Calculated properties

Task: estimate the r²SCAN result for Ru at the coincidence interface of Mo(110) with N-terminated WC-type TaN(0001) (one solute atom per 1.05 nm², matched at 15:14 surface cells, rotated by 0.4°, TaN strained by 1.4% and -0.7%) (remark: not checked against measurements; an idealized interface, with no sites tried inside the TaN).
Answer: segregation energy from a substitutional site in bulk Mo (negative if bound) (most stable site) -0.65 eV

Task: estimate the r2SCAN ΔSCF on r2SCAN+rVV10 geometries result for an N atom (in C10H26MoN3O; bonded to H, C and Mo) of the adsorbed product of the step O-Mo(NtBu)2(NMe2)* + H2O → O-Mo(NtBu)(NHtBu)(NMe2)(OH)* (earlier: Mo(NtBu)2(NMe2)2 binds at O-H and loses NMe2 as HNMe2) on α-cristobalite SiO2(101) with 4.9 single silanols per nm² (coverage 0.61 per nm²) (remark: its lab check passed, but had no case like this; the product may have lower forms).
Answer: core-level N 1s binding energy (from the vacuum level of the adsorbate-free surface, calibrated to one measured line) 403.74 eV

Q: What does r2SCAN+rVV10 give for the etch step (*N)3Si(NH2) + HF(g) + HF(g) → (*N)3SiF + HF(g) + NH3(g) (HF replacing NH2, with a second HF as the proton's relay) on a-Si3N4 surface model with 4.3 NH2 sites and 4.3 NH sites per nm² (initial d(Si-N) = 1.72, 1.75, 1.77, 1.77 Å at the reacting Si, 1.72 Å bond broken, cell area 1.16 nm²) (remark: not checked against measurements; its edge-sharing tetrahedra may be unusually reactive; one patch of a glass that a learned potential made; one site of one small amorphous model; the surface is metastable, as it has a lower form)?
A: The reaction energy (from the separated reactants to the separated products) is -1.06 eV, the reaction energy (from the separated reactants to the adsorbed products, before desorption) is -2.01 eV and the desorption energy of both gaseous products is 0.95 eV.

Q: What does r²SCAN give for an In atom (bonded to 5 O; to 4 O without the defect; 2.59 Å from the defect) at interstitial H (charge +1; as a hydroxyl; nearest metals Zn at 2.4 Å, Zn at 2.4 Å, In at 2.6 Å, Ga at 2.7 Å and In at 2.9 Å) in a-InGaZnO (In:Ga:Zn = 5:1:6) (remark: such values missed their lab check, which had only other elements; a learned potential made the glass)?
A: The quadrupole coupling C_Q of ¹¹⁵In is 288 MHz and the field-gradient asymmetry η is 0.70.

Q: What does ωB97X-D3(BJ) give for the pre-reactive complex for the protonolysis reaction Ta(CH3O)2Br3 + CH3OH → Ta(CH3O)3Br2 + HBr in the gas phase (S = 0)?
A: The Ta-Br distance (bond that the reaction breaks) is 2.56 Å, the Ta-Br Mayer bond order (bond that the reaction breaks) is 0.87, the H-O distance (bond that the reaction breaks) is 0.97 Å, the H-O Mayer bond order (bond that the reaction breaks) is 0.91, the Ta-O distance (bond that the reaction forms) is 2.29 Å and the Ta-O Mayer bond order (bond that the reaction forms) is 0.37.

Task: estimate the r2SCAN with a full core hole result for an O atom (neighbours Ga at 1.90 Å (which has 5 O), Zn at 1.99 Å (5 O), In at 2.10 Å (6 O); 2.47 Å from the defect) at an O vacancy (charge 0; the missing O was bonded to 1 In and 2 Ga; nearest metals Ga at 1.5 Å, Ga at 1.7 Å, In at 2.7 Å, Ga at 3.3 Å and Zn at 3.6 Å) in amorphous In-Ga-Zn oxide (In:Ga:Zn = 3:2:1) (1 eV broadening, energy scale calibrated to ZnO's measured peak) (remark: such values missed their lab check; a learned potential made the glass).
Answer: onset of the O K-edge absorption (where the cross-section reaches 0.25 Mb) 531.56 eV, centroid of the O K-edge absorption (over 528 to 548 eV) 538.39 eV, peak energy of the O K-edge absorption (1st of 2 peaks) 534.3 eV and peak energy of the O K-edge absorption (2nd of 2 peaks) 539.2 eV

Q: What does r2SCAN on HSE06 geometries give for a pair made of an aluminum-for-tin substitution and an aluminum-for-tin substitution in rutile SnO2 (charge -1, spin 1/2, about Cs symmetry, nucleus: Sn with 6 O at 2.05 to 2.10 Å, 4.69 Å from the atom with the most spin, mean of 2 alike)?
A: The net spin on the atom (in its Voronoi cell) is 0.000 electrons.

Task: estimate the rev-vdW-DF2 result for the band of the C-H stretch of CH bonded to two C and Ru (4 modes per cell) at the reacting site before the step C5H5* → C5H4* + H* (earlier: Cp is adsorbed alone) on bare Ru(0001) (1.0 nm² cell) (remark: not checked against measurements).
Answer: infrared intensity (per cell, field normal to the surface) 0.1 km/mol

Task: estimate the HSE result for N_O near the SiO2/Al0.25Ga0.75N polar-face interfaces (2.1 Å on the SiO2 side of interface 2 (N-face Al0.25Ga0.75N(000-1)/a-SiO2), 1 Ga + 1 Si coordinated site) (remark: one site in one model; this method missed its lab check).
Answer: isotropic N-14 hyperfine coupling of the atom with the most spin (charge state 0) 26.1 MHz

Task: estimate the r²SCAN result for an O atom (bonded to 3 In and 1 Ga; to 3 In without the defect; 3.03 Å from the defect) at an O vacancy holding one H (charge +1; as H on metal; the missing O was bonded to 3 In and 1 Ga; nearest metals In at 2.5 Å, In at 2.5 Å, In at 2.7 Å, Ga at 2.7 Å and In at 3.0 Å) in amorphous oxide of In and Ga in the atomic ratio 1:1 (remark: such values missed their lab check; a learned potential made the glass; includes a lasting rearrangement of the glass).
Answer: quadrupole coupling C_Q of ¹⁷O 3.23 MHz and field-gradient asymmetry η 0.42

Task: estimate the r²SCAN result for a beryllium-for-silicon substitution in Si2CN4 (Aea2, no. 41) (remark: this charge state isn't settled).
Answer: distance from the Be atom to its nearest neighbour, N (charge +2) 1.56 Å and displacement of the Be atom from the lattice site (charge +2) 0.84 Å

Q: What does LAK ΔSCF on r2SCAN geometries give for a Zr atom (bonded to 6 O at 2.03 to 2.31 Å and 1 F at 2.14 Å; bonded to the added F; 3.3 Å into the monoclinic ZrO2(010) from the electrode's outer plane) at F on O's site (2.0 Å into the monoclinic ZrO2(010) from the electrode's outer plane) in a stack of TiN(001)/m-ZrO2(010)/TiN(001) stack with 5.5 extra O atoms per nm² (remark: atoms' shifts narrowly missed their lab check; one small model of the interface; a final state screened by an electron from the metal, up to 1 eV under the poorly screened one; the oxide's binding energies are probably too high)?
A: The difference of the Zr 3d binding energy from that of gaseous ZrF4 (the solid's counted from the Fermi level, and the gas's from the vacuum level) is -8.72 eV.

Task: estimate the r²SCAN result for a pair made of an oxygen vacancy defect and a sulfur-for-oxygen substitution in monoclinic Ga2O3 (lowest formation energy configuration for each q) (remark: the pair may not be bound; not checked against measurements).
Answer: relaxation volume (charge +4, Fermi level at the valence band top) 14.8 Å³, relaxation volume (charge +4, Fermi level at the conduction band bottom) 43.7 Å³, slope of the formation energy with tensile biaxial strain in the (001) plane (charge +4, Fermi level at the valence band top) -72 meV/% and slope of the formation energy with tensile strain under uniaxial stress along [100] (charge +4, Fermi level at the valence band top) 55 meV/%

Q: What does r2SCAN on HSE06 geometries give for a pair made of a titanium-for-hafnium substitution and an aluminum-for-hafnium substitution in HfO2 (Pca21, no. 29) (charge 0, spin 1/2, about C1 symmetry, nucleus: O with 1 Al at 2.01 Å, 2 Hf at 2.05 to 2.17 Å and 1 O at 2.26 Å, 2.26 Å from the atom with the most spin) (remark: a lower, rearranged state exists; the electron may be partly the host's own; in a test radical the isotropic part was over 25% off the all-electron value)?
A: The isotropic ¹⁷O hyperfine coupling a is -66.5 MHz and the axial ¹⁷O hyperfine coupling b (A∥ = a + 2b) is -41.0 MHz.

Q: What does RPBE give for a 3-atom Co cluster on TiN(111), with a full layer of O in the places of the next N, and H on one O in three (lowest form found, unreacted with the surface) (remark: the same calculation in r2SCAN+rVV10 missed its lab check; rests on an intact structure that is metastable against reacting with the surface; an idealized termination)?
A: The binding energy per atom against isolated adatoms (positive if bound) is 0.91 eV, the energy to detach one atom as an isolated adatom is 1.50 eV, the energy per atom relative to the bulk metal is 2.38 eV and the binding energy per atom against free atoms (positive if bound) is 1.97 eV.

Q: What does r²SCAN give for a germanium-for-titanium substitution in Ti5Si3 (P63/mcm, no. 193) (most stable of the symmetry-inequivalent sites)?
A: The magnetic moment of Ge is 0 μB, the relaxation volume is -0.5 Å³, the shortest Ge-Ti distance is 2.49 Å and the shortest Ge-Si distance is 2.69 Å.

Task: estimate the LC-ωPBE-D3(BJ)/SMD//B3LYP-D4 result for the aqueous cleavage of the Si-N bond of Si(NH2)3-NHBH2 (a cluster model of SiBN) by water (helped by H3PO4) (3 further explicit waters, etchant at 1 mol/L, an alternative to the lowest path found, associative path) (remark: this method missed its lab check; ωB97M-V's Si-N barriers are far below those from measured etch rates).
Answer: Gibbs energy barrier at 25 °C (largest rise from the reactants or any minimum reached first) 98.3 kJ/mol

Task: estimate the r²SCAN result for an O atom (bonded to 3 Ga; 3.58 Å from the defect) at interstitial H (charge -1; as a hydroxyl; nearest metals Ga at 2.5 Å, Zn at 2.5 Å, Zn at 2.5 Å, Zn at 2.6 Å and Ga at 2.7 Å) in amorphous Ga-Zn oxide (Ga:Zn = 2:1) (remark: not checked against measurements; a learned potential made the glass; metals trap two of the electrons; includes a lasting rearrangement of the glass; without the cell's charged background, about 0.2 eV higher per unit of positive charge; with the core hole its sign may differ).
Answer: initial-state O 1s binding-energy shift (relative to its element's mean in the defect-free film) 0.48 eV and initial-state O 1s binding-energy shift (relative to the same atom without the defect) 0.09 eV

Task: estimate the PBEsol on r2SCAN geometries result for Zr migration by the vacancy mechanism in Al3Sc (Pm-3m) (starting from Zr on Al's site and a vacancy of Al, whose lowest pair has Zr moved to Sc's site) (remark: not checked against measurements; the host rearranges differently round the pair and the lone vacancy).
Answer: solute-vacancy binding energy (positive if they attract) 0.54 eV

Task: estimate the r²SCAN result for a Ga atom (with a share of the trapped electrons; neighbours O at 1.88, 1.88 and 1.95 Å; nearest metal Ga at 2.50 Å; 1.79 Å from the defect) at an O vacancy with one H 2.3 Å away (charge -1; as H on metal; the missing O was bonded to 2 Ga and 1 Zn; the metals nearest to the vacant site are Ga at 1.6 Å, Ga at 1.8 Å, Zn at 2.5 Å, Zn at 2.9 Å and Zn at 3.3 Å) in amorphous Ga-Zn oxide (Ga:Zn = 1:5) (remark: not checked against measurements; a learned potential made the glass; metals trap two of the electrons, and in HSE06 such forms are almost never as stable as charge +1; without the cell's charged background, about 0.2 eV higher per unit of positive charge; with the core hole its sign may differ).
Answer: initial-state Ga 1s binding-energy shift (relative to its element's mean in the defect-free film) 0.12 eV and initial-state Ga 1s binding-energy shift (relative to the same atom without the defect) -0.07 eV

Q: What does PBEsol on HSE06 geometries give for a pair made of an interstitial hydrogen atom and a sodium-for-magnesium substitution in periclase (MgO) (charge -1, spin 1/2, about C3v symmetry, nucleus: Mg with 6 O at 2.05 to 2.11 Å, 3.55 Å from the atom with the most spin, mean of 3 alike) (remark: this charge is never the stable one)?
A: The quadrupole coupling eQVzz/h of ²⁵Mg is -2.46 MHz and the net spin on the atom (in its Voronoi cell) is 0.003 electrons.

Q: What does r2SCAN ΔSCF on HSE06 geometries give for an O atom (bonded to 1 H at 1.00 Å, 1 Al at 1.84 Å and 1 Ga at 1.93 Å; bonded to the added H; 0.8 Å into the amorphous Al2O3 from the interface at the Ga face (0001) of GaN) at an O vacancy with added 2 H (charge +4; 1.7 Å into the amorphous Al2O3 from the interface at the Ga face (0001) of GaN) in a stack of Al2O3/GaN(0001) (remark: atoms' shifts narrowly missed their lab check; one small model of the interface; the glass has partly ordered; includes a wider rearrangement of the stack; the passivant doesn't stay bonded at the defect)?
A: The core-level O 1s binding-energy shift (relative to the same atom without the defect) is 3.17 eV.

Q: What does GGA-PBEsol give for polar orthorhombic (Pca21) Hf0.5Zr0.5O2 (in-plane lattice fixed to the polar phase's (011) plane at 0% biaxial strain, most stable orientation of this phase, one Hf16Zr16O64 special quasirandom structure) (remark: not checked against measurements)?
A: The energy relative to the polar Pca21 film is 0.0 meV per formula unit.

Q: What does r2SCAN+rVV10 give for polar orthorhombic (Pca21) HfO2 with Gd on 12.5% of the cation sites and compensating vacancies on 3.12% of the O sites (in-plane lattice fixed to the polar phase's (001) plane at -2% biaxial strain, most stable orientation of this phase, one Hf28Gd4O62 special quasirandom structure) (remark: not checked against measurements)?
A: The shortest edge of the pseudocubic cell is 4.964 Å, the middle edge of the pseudocubic cell is 5.151 Å and the longest edge of the pseudocubic cell is 5.294 Å.

Task: estimate the TASK on r2SCAN geometries result for Se-doped GaAlAs2 (P-4m2, 1.4×10²¹ cm⁻³, 6.25% of As sites substituted) (atomically ordered alloy, neutral dopants on a regular lattice, r2SCAN cell of the dopant-free crystal, SOC off) (remark: the same calculation in HSE06 missed its lab check; the sampled k-points may miss some valleys).
Answer: optical effective mass (undoped host with as many electrons in jellium) 0.377 m_e and unscreened plasma energy (undoped host with as many electrons in jellium) 2.24 eV

Q: What does r²SCAN give for W-doped cubic SrTiO3 (Pm-3m) with 6.25% of the Ti sites substituted (1.0×10²¹ cm⁻³) (periodic dopants in charge state q = 0, undoped lattice parameters from r2SCAN, w/o SOC) (remark: not checked against measurements)?
A: The shift of the valence band edge on doping (aligned at the host's cores) is -0.112 eV, the spectral weight kept by the valence band edge is 98 %, the share of the valence band edge on W is 0.0 %, the shift of the conduction band edge on doping (aligned at the host's cores) is -0.045 eV, the spectral weight kept by the conduction band edge is 82 % and the share of the conduction band edge on W is 16 %.

Q: What does DD-PBE0 on r2SCAN geometries give for an extra Mg atom in amorphous CaMgSi2O6 (charge +2, Fermi level at mid-gap, mean over cells' lowest sites) (remark: not checked against measurements; a learned potential made the glass)?
A: The solution energy (against a free Mg atom) is -5.07 eV.

Task: estimate the r²SCAN result for Pd in fcc Cu at the Σ = 11 symmetric tilt boundary, GB plane (332), rotation axis [1-10] (on the most open Cu site of the GB, 1 solute/1.20 nm²) (remark: this method missed its lab check).
Answer: segregation energy from a substitutional site in bulk Cu (negative if bound) -0.26 eV

Q: What does rev-vdW-DF2 give for CH4* on Co/Si-terminated CoSi(100) precovered with 6.8 CH3/nm² (lateral cell area: 1.17 nm²) (remark: this method missed its lab check on clean surfaces)?
A: The adsorption energy (negative if bound) is -0.18 eV and the change in adsorption energy from the clean surface (positive if weaker) is 0.04 eV.

Q: What does ωB97M-V without VV10//ωB97X-D3(BJ) give for gaseous Cr(C6H6)(CO)2 (name: (benzene)dicarbonylchromium) (remark: not checked against measurements; a ground state's spin is unsure)?
A: The mean static electronic polarizability is 19.4 Å³.

Task: estimate the CCSD(T)//ωB97X-D3(BJ) result for the gas-phase dissociation Nb(OMe)3 → Nb(OMe)2 + OCH3 (remark: not checked against measurements).
Answer: bond dissociation energy at 0 K 4.28 eV

Task: estimate the HSE result for a pair made of an interstitial manganese atom and gold at a substitutional site in diamond cubic Si (Fd-3m, no. 227) (charge -1, spin 5/2, about C3v symmetry, nucleus: Si with 4 Si at 2.32 to 2.44 Å and 1 Mn at 2.50 Å, 2.5 Å from the atom with the most spin, mean of 3 alike) (remark: sensitive to the k-mesh).
Answer: net spin on the atom (in its Voronoi cell) 0.058 electrons, net s spin on the atom (in its PAW sphere) -0.002 electrons, net p spin on the atom (in its PAW sphere) 0.010 electrons and net d spin on the atom (in its PAW sphere) 0.008 electrons